Computed values

Calculations on rhombohedral BrLaLiN (space group No. 160) with PBEsol yield a lowest ω$_{opt}$(Γ) (< 0 if imaginary) of 59.82 1/cm, a ⟨ε$_{∞}$⟩ of 5.598, an average κ$_{L}$ at room temperature of 3.548 W m-1 K-1, a basal-plane (⊥ c) lattice thermal conductivity at room temperature of 4.471 W m-1 K-1, a lattice thermal conductivity κ$_{L}$ along c at room temperature of 1.701 W m-1 K-1 and a mean κ$_{lat}$ of the monoisotopic crystal at room temperature of 3.564 W m-1 K-1.
Calculations on monoclinic B$_{3}$GaN$_{4}$ (space group No. 6) (fixed ScB$_{3}$N$_{4}$ cell) with r2SCAN yield a lowest ω$_{opt}$(Γ) (< 0 if imaginary) of 204.4 1/cm.
With r2SCAN+D3(BJ)-ATM, we obtain for hexagonal LuNaO$_{2}$ (space group No. 194) a lowest ω$_{opt}$(Γ) (< 0 if imaginary) of 35.20 1/cm, a ⟨ε$_{∞}$⟩ of 3.424, a directionally averaged long-wavelength refractive index of 1.850 and a double refraction (n$_{e}$ − n$_{o}$) of -0.229.
Calculations on HfZrSe2Te2 (space group P-3m1) with rVV10 yield a lowest ω$_{opt}$(Γ) (< 0 if imaginary) of 23.45 1/cm.
With PBEsol, we obtain for monoclinic Cl$_{2}$INa (space group No. 15) (ε$_{biax}$ = +1% in the (001) plane) a lowest ω$_{opt}$(Γ) (< 0 if imaginary) of 27.64 1/cm.
Calculations on monoclinic ordered Zn$_{0.25}$Cd$_{0.75}$S$_{0.25}$Se$_{0.5}$Te$_{0.25}$ (space group No. 8) (under uniaxial strain of +3% in the [010] direction) with HSE06 yield a lowest ω$_{opt}$(Γ) (< 0 if imaginary) of 36.76 1/cm.
Calculations on tetragonal AlMn$_{2}$Si (space group No. 107) with PET-OMat-S (machine-learned potential) yield a lowest ω$_{opt}$(Γ) (< 0 if imaginary) of 167.9 1/cm.
Calculations on rhombohedral IrLa$_{6}$O$_{12}$ (space group No. 148) (under uniaxial strain of +2.4% in the [0001] direction, other dimensions fixed) with MACE-MPA-0+D3(BJ) (machine-learned potential) yield a lowest ω$_{opt}$(Γ) (< 0 if imaginary) of 81.54 1/cm.
With PBEsol, we obtain for Sn5S2Se3 (space group R-3m) (on the lattice of Pb5S2Se3) a lowest ω$_{opt}$(Γ) (< 0 if imaginary) of -68.19 1/cm.
Calculations on MgRhZn (space group Amm2) (+3% biaxial strain in the (100) plane) with PBEsol yield a lowest ω$_{opt}$(Γ) (< 0 if imaginary) of 87.56 1/cm.
With LDA, we obtain for ScSnTe (space group P4/nmm) (at 2 GPa) a lowest ω$_{opt}$(Γ) (< 0 if imaginary) of 44.53 1/cm.
With HSE06, we obtain for orthorhombic AsInO$_{4}$ (space group No. 63) a lowest ω$_{opt}$(Γ) (< 0 if imaginary) of 93.02 1/cm.
With r2SCAN, we obtain for rhombohedral AlO$_{3}$Ti (space group No. 148) (ε$_{biax}$ = +0.5% in the (0001) plane) a lowest ω$_{opt}$(Γ) (< 0 if imaginary) of -590.2 1/cm.
With r2SCAN, we obtain for β-Sn (space group I41/amd) (+0.5% uniaxial strain along [100]) a lowest ω$_{opt}$(Γ) (< 0 if imaginary) of 48.23 1/cm.
Calculations on FrAuS (space group Cmcm) with r2SCAN yield a lowest ω$_{opt}$(Γ) (< 0 if imaginary) of 24.60 1/cm, a ⟨ε$_{∞}$⟩ of 4.157 and a directionally averaged long-wavelength refractive index of 2.039.
Calculations on orthorhombic FeNi$_{5}$ (space group No. 65) with r2SCAN yield a lowest ω$_{opt}$(Γ) (< 0 if imaginary) of 190.1 1/cm.
Calculations on hexagonal InRe (space group No. 191) (fixed MnIn cell) with HISS yield a lowest ω$_{opt}$(Γ) (< 0 if imaginary) of -64.92 1/cm.
With rVV10, we obtain for dehydroxylated pyrophyllite (Al$_{2}$O$_{11}$Si$_{4}$) (ε$_{biax}$ = +2.25% in the (001) plane) a lowest ω$_{opt}$(Γ) (< 0 if imaginary) of 90.81 1/cm.
With r2SCAN, we obtain for tetragonal Cd$_{3}$S$_{2}$Se (space group No. 115) a lowest ω$_{opt}$(Γ) (< 0 if imaginary) of 33.74 1/cm, an average κ$_{L}$ at room temperature of 7.680 W m-1 K-1, a basal-plane (⊥ c) lattice thermal conductivity at room temperature of 8.072 W m-1 K-1, a lattice thermal conductivity κ$_{L}$ along c at room temperature of 6.896 W m-1 K-1 and a mean κ$_{lat}$ of the monoisotopic crystal at room temperature of 7.876 W m-1 K-1.
With HSE06, we obtain for tetragonal AlIr$_{2}$Mg (space group No. 123) a lowest ω$_{opt}$(Γ) (< 0 if imaginary) of 121.0 1/cm.
Calculations on monoclinic Cd$_{3}$PbS$_{4}$ (space group No. 8) ((100) plane strained biaxially by +3%, remaining dimensions unchanged) with PBEsol yield a lowest ω$_{opt}$(Γ) (< 0 if imaginary) of 32.73 1/cm.
Calculations on B1 CTi (under uniaxial strain of +1% in the [110] direction) with GFN1-xTB (tight binding) yield a lowest ω$_{opt}$(Γ) (< 0 if imaginary) of 365.4 1/cm.
With r2SCAN, we obtain for wolframite InO$_{4}$Ta a lowest ω$_{opt}$(Γ) (< 0 if imaginary) of 108.3 1/cm, a ⟨ε$_{∞}$⟩ of 4.494 and a directionally averaged long-wavelength refractive index of 2.120.
Calculations on orthorhombic Cd$_{3}$S$_{2}$Te (space group No. 44) with r2SCAN yield a lowest ω$_{opt}$(Γ) (< 0 if imaginary) of 41.07 1/cm, an average κ$_{L}$ at room temperature of 5.331 W m-1 K-1 and a mean κ$_{lat}$ of the monoisotopic crystal at room temperature of 5.450 W m-1 K-1.